Task: estimate the r2SCAN meta-GGA result for La2HfSe5 (Pnma) (at 300 K).
Answer: lattice thermal conductivity (kL) 1.3 W/(m·K), isotopically pure κph 1.4 W/(m·K), lattice thermal conductivity at a grain size of 100 nm 1.1 W/(m·K), phonon thermal diffusivity Dph 0.84 mm²/s, CV per unit volume 1.60 MJ/(m³ K) and anharmonic phonon line width in % of frequency (heat-capacity-weighted average) 1.8

Q: What does r²SCAN+rVV10 give for monoclinic MnTa₂S₆ (manganese tantalum sulfide) (C2/m) (temp. 600 K)?
A: The lattice thermal conductivity (kL) is 7.3 W/(m·K), the isotopically pure κph is 7.3 W/(m·K), the lattice thermal conductivity at a grain size of 100 nm is 4.7 W/(m·K), the phonon thermal diffusivity Dph is 3.6 mm²/s, the CV per unit volume is 2.05 MJ/(m³ K) and the anharmonic phonon line width in % of frequency (heat-capacity-weighted average) is 2.1.